Q: What does transition-state theory on optB88-vdW//r²SCAN+rVV10 (no better than guessing on published processes) give for the initial uptake of tricarbonyl(2,3-dimethylbutadiene)ruthenium after the inhibitor (dimethylamino)trimethylsilane (100 Pa; a layer with a one-molecule gap in each cell wherever it stays) on pristine Ru(0001) compared to a-SiO2 with a surface OH density of 4.1 per nm² (precursor at 10 Pa) (remark: r2SCAN+rVV10 missed its lab check on sticking probabilities; first steps on ideal surfaces, not a film's selectivity; one patch of a glass that a learned potential made; the limits are for a further step that takes 1 s or no time; the slab has a lower form; this approach missed its lab check on selectivity; uptake on Ru(0001) may be too high; uptake on SiO2 is rough)?
A: The lower bound on log10 of the ratio of uptake rates, Ru(0001) to SiO2, at 250 °C is 20.6 and the upper limit of log10(R_Ru(0001)/R_SiO2) for uptake at 250 °C is 22.0.

Q: What does PBEsol ΔSCF on HSE06 geometries give for an added Sn atom (bonded to 6 O at 2.03 to 2.12 Å; 6.6 Å into the amorphous In3GaZn2O8 from the interface) at Sn on In's site with added H (charge +2; 7.1 Å into the amorphous In3GaZn2O8 from the interface) in a stack of bilayer of a-Al2O3 on top of a-In3GaZn2O8 (remark: atoms' shifts narrowly missed their lab check; one small model of the interface)?
A: The EB(Sn 3d5/2) with respect to the VBM of a-In3GaZn2O8, calibrated with a single experimental peak is 485.38 eV.

Q: What does B2GP-PLYP-D3(BJ)//ωB97X-D3(BJ) give for the gas-phase reaction e + PdF2 → PdF + F⁺ + 2e (remark: not checked against measurements; a ground state's spin is unsure)?
A: The thermochemical threshold at 0 K is 20.31 eV.

Task: estimate the rev-vdW-DF2 on r²SCAN+rVV10 geometries result for the reaction Si-N + H2O → Si-OH + H-N of one molecule with one Si-N bond in amorphous SiOCN containing 11 atomic percent hydrogen (modeled as Si40O40N18C10H14) (at one 1.73 Å bond picked for a low transition state, with the attacked Si bonded to 2 O, 1 N and 1 C, and the leaving N to 3 Si at angles of 107° and 135° to the bond) (remark: barely checked against measurements; the glass is a bond-switching model; probably about 0.2 eV too low, to judge by coupled cluster on molecules; the attacked bond doesn't fully break).
Answer: saddle-point energy (isolated molecule + pristine glass taken as zero) 0.46 eV and activation energy Ea from the lowest-energy pre-reaction state at the bond 0.89 eV

Q: What does r²SCAN+rVV10 give for the reaction Si-N + HBr → Si-Br + H-N of one molecule with one Si-N bond in amorphous Si36N22C28H54 (SiCN:H, [H] = 39 at.%) (at one 1.76 Å bond picked for a low transition state, with the attacked Si bonded to 1 H, 1 N and 2 C, and the leaving N to 3 Si at angles of 112° and 128° to the bond) (remark: the glass is a bond-switching model)?
A: The calculated HOMO–LUMO gap at Γ of the initial molecule-free cell is 4.08 eV and the calculated cell bandgap at the Γ point after the reaction is 3.98 eV.

Q: What does HSE06-D3(BJ)//r²SCAN+rVV10 give for the reaction InBr* + 2 F* → In vacancy + InF2Br(g) at a top In atom (originally bonded to 3 O and 3 F) on fluorine-terminated bixbyite-type In2O3(111) with a F surface density of 3.4 nm⁻² (1.78 nm² cell) (remark: not checked against measurements)?
A: The etch product desorption energy is 6.01 eV.

Task: estimate the DD-r²SCAN result for Si substituting for Ga (Si_Ga) in monoclinic GaInO4Zn in P2/m, #10 (with its cations ordered, in its lowest form at each charge) (remark: not checked against measurements).
Answer: V_rel (q = +1, EF = VBM) -1.0 Å^3, relaxation volume at charge +1, Fermi level at the bottom of the conduction band 2.7 Å^3, linear strain dependence of the formation energy under in-plane biaxial tension on (001), defect charge +1, Fermi level pinned at the valence band edge 178 meV/% and formation energy strain slope, uniaxial tension ∥ [100], q = +1, EF − E_VBM = 0 32 meV/%

Q: What does HSE06 at r²SCAN's lattice give for an Al–C defect pair (Al_Si–C_Si) in β-N4Si3 in P6_3/m, #176 (charge 0, C1 symmetry, local vibrational mode: the highest of 3)?
A: The harmonic wavenumber is 1345 cm-1.